First-principles data

SiH2I2 on Si(100)-(2×1) with each dimer atom capped by a single F, coverage 0.85 per nm², intact by HSE06-D3//r2SCAN+rVV10 (remark: not checked against measurements; at best metastable, as a reacted form is lower in r2SCAN+rVV10) -> adsorption energy, defined as E(adsorbate/surface) − E(surface) − E(free adsorbate) -0.46 eV
aqueous cleavage of the B-O bond of [B(OH)2(OOH)-OH]⁻ by H2O2 (keeping its O-O bond), 3 further explicit waters, etchant at 1 mol/L, dissociative path by B3LYP-D4/C-PCM (remark: this method missed its lab check) -> Gibbs free energy at 25 °C of the upper point relative to the lower point (points taken from the ωB97M-V barrier) 50.9 kJ/mol
the aqueous cleavage of the Si-O bond of Si(OSiH3)2F-OSiH3 (a cluster model of SiO2) by HCl, 3 further explicit waters, etchant at 1 mol/L, its parts already together, a second alternative to the lowest path found, associative path by LC-ωPBE-D3(BJ)/SMD//B3LYP-D4 (remark: this method missed its lab check) -> overall free-energy barrier ΔG‡ (25 °C, largest climb from the reactants or any earlier minimum) 92.7 kJ/mol
β-Si3N4(0001) surface terminated with 6.0 Si-H and 6.0 NH groups per nm², reaction Si-H* + HfCl4 → Si-HfCl3* + HCl, 1.50 nm² cell, gas at 10 Pa by transition-state theory on optB88-vdW//r2SCAN+rVV10 (remark: r2SCAN+rVV10 missed its lab check on sticking probabilities; with estimated vibrations) -> common logarithm of the forward reaction rate coefficient (per second, from the adsorbed state) at 250 °C -10.7
amorphous In-Ga-Zn oxide (In:Ga:Zn = 3:1:1), Zn atom (bonded to 4 O; 3.24 Å from the defect) at an O vacancy holding one H (charge +1; as H on metal; the missing O was bonded to 1 In and 3 Zn; nearest metals In at 2.0 Å, Zn at 2.1 Å, Zn at 2.2 Å, Zn at 2.7 Å and Zn at 3.2 Å) by LAK on r2SCAN geometries (remark: such values missed their lab check; a learned potential made the glass) -> ⁶⁷Zn NQCC (C_Q) -17.5 MHz
initially bare Al(111), after adsorbing 3.6 O per nm², 0.83 nm² cell by r2SCAN+rVV10 -> ⟨q_Bader⟩ before modification, surface Al sites taking up 1 added O 0.01 e, avg. Bader partial charge, surface Al carrying 1 added O, after modification 0.68 e, initial mean bond distance to back-bonded Al neighbours, intact bonds, for surface Al that takes up 1 added O 2.833 Å, mean bond distance from surface Al carrying 1 added O to its back-bonded Al neighbors, intact bonds, after modification 2.835 Å
HfCp(NMe2)3 adsorbed on 4H-SiC(0001), with one OH on each top Si atom, coverage 1.02 per nm², intact by r2SCAN+rVV10 (remark: an idealized termination) -> substrate deformation energy E_def,sub 0.06 eV, adsorbate deformation energy 0.21 eV, adsorbate-slab interaction energy, excluding deformation energies -1.01 eV, Ec^nl contribution to E_ads -0.72 eV
interstitial H in amorphous In-Ga-Zn oxide (In:Ga:Zn = 2:2:1), 168-atom sample no. 4 by HSE (remark: a learned potential made the glass; not checked against measurements; the RPA puts such levels lower in energy) -> Ec − E(+1/-1) between the ground-state sites of the two charge states (q = -1: hydride only) -0.62 eV, defect level +1/-1 below EC (positive = below the CBM), with each charge state at its minimum-energy site -0.06 eV
titanium disilicide [Fddd, orthorhombic], (113) slab, outer planes as cut: Si/Ti/Ti/Si at depths of 0.0/0.2/0.8/1.0 Å, axes: 4.8 × 8.3 × 8.5 Å by r2SCAN+rVV10//rev-vdW-DF2 (remark: not checked against measurements; the surface reconstructs far from this termination) -> WF 4.2 eV [measured: TiSi2 (Fddd): work function 3.95 eV]
amorphous In-Ga-Zn oxide (In:Ga:Zn = 2:1:1), Zn atom (bonded to 4 O; 2.83 Å from the defect) at interstitial H (charge -1; as H on metal; nearest metals Zn at 1.6 Å, In at 2.1 Å, Ga at 2.7 Å, Zn at 2.8 Å and In at 3.2 Å) by LAK on r2SCAN geometries (remark: such values missed their lab check; a learned potential made the glass; usually not the lowest form at this charge; the sign means little, as η is near 1) -> ⁶⁷Zn NQCC (C_Q) -10.7 MHz
amorphous SiO2 with one OH group to six Si (modelled as Si36O75H6), one N2 molecule, at one cell's bottleneck, in a ring of 7 Si and 7 O atoms, centred 2.01 Å from the nearest atom of the undisturbed glass, closest contact N to O 2.50 Å by PBE0-D3(BJ) on r2SCAN+rVV10 geometries (remark: not checked against measurements; the glass is a bond-switching model) -> activation energy for permeation, from the gas phase to the top of the easiest path through the glass 1.20 eV, diffusion barrier (highest point on the lowest-barrier path through the glass, relative to the lowest-energy site) 1.42 eV
reaction HCl + In(OH)2(PH2)(H2O) → PH3 + InCl(OH)2(H2O) in aqueous solution, undissociated molecules at 1 mol/L in pure water, no explicit solvent by ωB97M-V/SMD//B3LYP-D4 (remark: checked against only a few measurements) -> reaction free energy at 25 °C -66.9 kJ/mol, reaction electronic energy -64.8 kJ/mol
hydroxylated m-ZrO2(-111) with 4.5 bridging OH/nm², reaction HfI4 → HfI3* + I*, 1.33 nm² cell, gas at 10 Pa by transition-state theory on optB88-vdW//r2SCAN+rVV10 (remark: r2SCAN+rVV10 missed its lab check on sticking probabilities; includes a rearrangement of the surface; the product can fall back, so it assumes a further step that takes 1 s) -> log10 of the net turnover frequency in s⁻¹ at 150 °C, neglecting competing reactions -0.2, log10 of the net turnover frequency in s⁻¹ at 250 °C, neglecting competing reactions -0.1, log10 of the net turnover frequency in s⁻¹ at 350 °C, neglecting competing reactions -0.1, log10 of the net turnover frequency in s⁻¹ at 450 °C, neglecting competing reactions 0.0
amorphous In-Ga-Zn oxide (In:Ga:Zn = 5:1:6), hydroxyl's O at interstitial H (charge +1) by r2SCAN with a full core hole (remark: such values missed their lab check; a learned potential made the glass; some sites include a lasting rearrangement of the glass) -> mean shift of the O K-edge absorption onset relative to the same atom in the defect-free structure (16 sites) 1.90 eV, lowest value over 16 sites of the oxygen K-edge X-ray absorption onset shift, referenced to the same atom without the defect 1.32 eV, chemical shift of the O K absorption edge onset relative to the same atom with no defect (top of the range over 16 sites) 2.51 eV, 1σ spread in the O K-edge onset shift across 16 sites 0.27 eV, O K-edge onset shift relative to the same atom without the defect, averaged over the 8 sites bonded to 2 In and 1 Zn 1.92 eV, O K-edge onset shift relative to the same atom without the defect, averaged over the 5 sites bonded to 1 In and 2 Zn 1.75 eV
monoclinic ZrO2(001) on amorphous SiO2, Si atom (bonded to 4 O at 1.61 to 1.65 Å; 6.7 Å into the amorphous SiO2 from the interface) in a stack by r2SCAN ΔSCF on HSE06 geometries (remark: atoms' shifts narrowly missed their lab check; one small model of the interface; the frozen core made Si's shifts 12% too large in test molecules) -> silicon 2p binding energy minus its average over the interior of the amorphous SiO2 layer 0.07 eV
non-crystalline SiO2 with 4.1 surface OH groups per square nanometer, reaction C4H12NSi* + H2O → C4H13NOSi + H* at a full inhibitor layer of bis(dimethylamino)dimethylsilane (bound by SiMe2(NMe2)2 + H* → SiC4H12N* + C2H7N; 2.1 per nm²), 1.45 nm² cell, gas at 10 Pa by transition-state theory on r2SCAN+rVV10 (remark: this method missed its lab check on layers' densities and losses; one patch of a glass that a learned potential made; the loss may only thin the layer; the slab has a lower form) -> log10 of the net turnover frequency in s⁻¹ at 150 °C, neglecting competing reactions -11.4, log10 of the net turnover frequency in s⁻¹ at 250 °C, neglecting competing reactions -9.2, log10 of the net turnover frequency in s⁻¹ at 350 °C, neglecting competing reactions -7.8, log10 of the net turnover frequency in s⁻¹ at 450 °C, neglecting competing reactions -6.7